{"compound": "fluorinated (10-10) facet of wurtzite-phase ZnO carrying 11.9 F per square nanometre", "system": "top Zn atom (originally bonded to 4 F and 1 O) carrying 1 hfac (the surface has 1 F fewer), 1.34 nm^2 surface supercell", "method": "r2SCAN+rVV10", "remark": "the surface is metastable, as it has a lower form", "Bader charge of the Zn atom [e]": 1.45, "total ligand charge by Bader partitioning [e]": -0.70, "Δz(Zn), outward positive [Å]": -0.15, "minimum Zn-surface bond length [Å]": 1.96, "no. of Zn-surface bonds left": 4}